Computed values

ordered LaPd₂As₁.₅P₀.₅ (space group P-4m2) was studied in HSE06, where its density of states within about 0.4 eV of the Fermi level equals 0.277 states/eV per atom.
Within LDA, tetragonal YSi₂ is found to have a density of states within about 0.4 eV of the Fermi level of 0.456 states/eV per atom.